DFT results

Crystal  Symmetry  Theory  Result
HfCo2Ga  Fm-3m  r²SCAN+SOC  mean density of states in a window of roughly ±0.2 eV centred on E<sub>F</sub> 0.330 states/eV per atom; largest local magnetic moment (spin contribution) 0.755 μB; largest orbital moment magnitude on any atom 0.020 μB
V4WFe  Cmmm  DFT-r2SCAN  calculated bandgap 0.0 eV